{"compound": "BaZnO2", "space_group": "Cmcm", "method": "r²SCAN", "one-dimensional r.m.s. amplitude of vibration of barium atoms at 298 K [angstrom]": 0.086, "one-dimensional r.m.s. amplitude of vibration of zinc atoms at 298 K [angstrom]": 0.078, "one-dimensional r.m.s. amplitude of vibration of oxygen atoms at 298 K [angstrom]": 0.096}
{"compound": "monoclinic KNaCdO2", "space_group": "C2/c, No. 15", "method": "r²SCAN", "one-dimensional r.m.s. amplitude of vibration of potassium atoms at 298 K [angstrom]": 0.169, "one-dimensional r.m.s. amplitude of vibration of sodium atoms at 298 K [angstrom]": 0.128, "one-dimensional r.m.s. amplitude of vibration of cadmium atoms at 298 K [angstrom]": 0.119, "one-dimensional r.m.s. amplitude of vibration of oxygen atoms at 298 K [angstrom]": 0.130}
{"compound": "orthorhombic BaCaZnBi2", "space_group": "Cmc21, No. 36", "method": "r2SCAN+rVV10", "one-dimensional r.m.s. amplitude of vibration of barium atoms at 298 K [angstrom]": 0.123, "one-dimensional r.m.s. amplitude of vibration of calcium atoms at 298 K [angstrom]": 0.113, "one-dimensional r.m.s. amplitude of vibration of zinc atoms at 298 K [angstrom]": 0.127, "one-dimensional r.m.s. amplitude of vibration of bismuth atoms at 298 K [angstrom]": 0.106}
{"compound": "tetragonal Ag2MgSnS4", "space_group": "P-42m, No. 111", "method": "r²SCAN", "one-dimensional r.m.s. amplitude of vibration of silver atoms at 298 K [angstrom]": 0.191, "one-dimensional r.m.s. amplitude of vibration of magnesium atoms at 298 K [angstrom]": 0.130, "one-dimensional r.m.s. amplitude of vibration of tin atoms at 298 K [angstrom]": 0.110, "one-dimensional r.m.s. amplitude of vibration of sulfur atoms at 298 K [angstrom]": 0.130}
{"compound": "trigonal ZnPtF6", "space_group": "P-31c, No. 163", "method": "r²SCAN", "one-dimensional r.m.s. amplitude of vibration of zinc atoms at 298 K [angstrom]": 0.089, "one-dimensional r.m.s. amplitude of vibration of platinum atoms at 298 K [angstrom]": 0.075, "one-dimensional r.m.s. amplitude of vibration of fluorine atoms at 298 K [angstrom]": 0.109}
{"compound": "Sr2ZnMnO2S2", "space_group": "P3m1", "method": "r²SCAN", "one-dimensional r.m.s. amplitude of vibration of strontium atoms at 298 K [angstrom]": 0.098, "one-dimensional r.m.s. amplitude of vibration of zinc atoms at 298 K [angstrom]": 0.106, "one-dimensional r.m.s. amplitude of vibration of manganese atoms at 298 K [angstrom]": 0.104, "one-dimensional r.m.s. amplitude of vibration of oxygen atoms at 298 K [angstrom]": 0.099, "one-dimensional r.m.s. amplitude of vibration of sulfur atoms at 298 K [angstrom]": 0.098}
{"compound": "Cs3Y2Br9", "space_group": "R-3c", "method": "r2SCAN+rVV10", "one-dimensional r.m.s. amplitude of vibration of cesium atoms at 298 K [angstrom]": 0.185, "one-dimensional r.m.s. amplitude of vibration of yttrium atoms at 298 K [angstrom]": 0.137, "one-dimensional r.m.s. amplitude of vibration of bromine atoms at 298 K [angstrom]": 0.173}
{"compound": "triclinic Fe14O15", "space_group": "P-1, No. 2", "method": "r2SCAN+U", "one-dimensional r.m.s. amplitude of vibration of iron atoms at 298 K [angstrom]": 0.073, "one-dimensional r.m.s. amplitude of vibration of oxygen atoms at 298 K [angstrom]": 0.077}
{"compound": "La2YScO6", "space_group": "P21/c", "method": "r²SCAN", "one-dimensional r.m.s. amplitude of vibration of lanthanum atoms at 298 K [angstrom]": 0.077, "one-dimensional r.m.s. amplitude of vibration of yttrium atoms at 298 K [angstrom]": 0.065, "one-dimensional r.m.s. amplitude of vibration of scandium atoms at 298 K [angstrom]": 0.065, "one-dimensional r.m.s. amplitude of vibration of oxygen atoms at 298 K [angstrom]": 0.092}
{"compound": "orthorhombic CaO2", "space_group": "Pna21, No. 33", "method": "r²SCAN", "one-dimensional r.m.s. amplitude of vibration of calcium atoms at 298 K [angstrom]": 0.078, "one-dimensional r.m.s. amplitude of vibration of oxygen atoms at 298 K [angstrom]": 0.089}
{"compound": "tetragonal Na3OsH7", "space_group": "P42/mnm, No. 136", "method": "r²SCAN", "one-dimensional r.m.s. amplitude of vibration of sodium atoms at 298 K [angstrom]": 0.154, "one-dimensional r.m.s. amplitude of vibration of osmium atoms at 298 K [angstrom]": 0.096, "one-dimensional r.m.s. amplitude of vibration of hydrogen atoms at 298 K [angstrom]": 0.192}
{"compound": "orthorhombic Ca3Al2N4", "space_group": "Pnna, No. 52", "method": "r²SCAN", "one-dimensional r.m.s. amplitude of vibration of calcium atoms at 298 K [angstrom]": 0.088, "one-dimensional r.m.s. amplitude of vibration of aluminum atoms at 298 K [angstrom]": 0.067, "one-dimensional r.m.s. amplitude of vibration of nitrogen atoms at 298 K [angstrom]": 0.082}